First-principles data

Formula	Space group	Case	Theory	Work function φ [eV]
TaAs	I4₁md	(110)-oriented surface, 3.6-Å-thick slab	DFT-PBEsol	4.36
LuNi₂B₂C	I4/mmm	(100)-oriented surface, 3.4-Å-thick slab	AM05	4.18
TaVP2	Imm2	(100) surface, 6.4 Å film	DFT-PBEsol	4.83
TiMo	Cmmm	(010)-oriented surface, 9.2-Å-thick slab	DFT-PBEsol	4.75
B1 CdO	-	(110)-oriented surface, 8.3-Å-thick slab	PBE+D3	4.78
BaCu2As2	I4/mmm	(100) surface, 6.3 Å film	DFT-PBEsol	3.85
LiCoAs	P4/nmm	(001)-oriented surface, 6.1-Å-thick slab	DFT (r2SCAN)	3.02
ZrWN2	P-6m2	(11-20) surface, 3.6 Å film	r2SCAN+rVV10	3.02